{"formula": "FeCo8", "sg": "I4/mmm", "xc": "GGA-PBEsol", "magnetic moment per atom [Bohr magnetons per atom]": 1.71}
{"formula": "SmCo3B", "sg": "Pm-3m", "case": "same cell size and shape as SmRh3B", "xc": "r²SCAN", "magnetic moment per atom [Bohr magnetons per atom]": 1.79}
{"formula": "SrVI4", "sg": "P2/m", "xc": "DSH", "magnetic moment per atom [Bohr magnetons per atom]": 0.50}
{"formula": "Nb2CrMn3Ni6", "sg": "C2/m", "xc": "GGA-PBEsol", "remark": "doubtful", "magnetic moment per atom [Bohr magnetons per atom]": 0.36}
{"formula": "BaYCo2O5", "sg": "P4/mmm", "case": "ferromagnetic", "xc": "r²SCAN", "magnetic moment per atom [Bohr magnetons per atom]": 0.62}
{"formula": "ZrNi8", "sg": "I4/mmm", "case": "ferromagnetic", "xc": "GGA-PBEsol", "magnetic moment per atom [Bohr magnetons per atom]": 0.19}
{"formula": "UAl2", "sg": "Fd-3m", "case": "+2% uniaxial strain along [001]", "xc": "GGA-PBEsol", "magnetic moment per atom [Bohr magnetons per atom]": 0.79}
{"formula": "FeCo2Ir2ZnGa2", "sg": "P4mm", "xc": "r2SCAN+SOC", "magnetic moment per atom [Bohr magnetons per atom]": 0.65}
{"formula": "CuNi2In", "sg": "I-4m2", "case": "same cell size and shape as PtNi2In", "xc": "optB86b-vdW+SOC", "magnetic moment per atom [Bohr magnetons per atom]": 0.00}
{"formula": "CeGa", "sg": "Cmcm", "case": "(001)-plane biaxial strain: +2%", "xc": "vdW-DF-cx", "magnetic moment per atom [Bohr magnetons per atom]": 0.47}
{"formula": "Co2Pt3Ni2", "sg": "I4mm", "case": "under uniaxial strain of -1.2% in the [110] direction", "xc": "SOGGA", "magnetic moment per atom [Bohr magnetons per atom]": 0.85}
{"formula": "NiAgPd2Au2", "sg": "P3m1", "case": "on the lattice of NiAgPd2In2", "xc": "GGA-PBEsol", "magnetic moment per atom [Bohr magnetons per atom]": 0.08}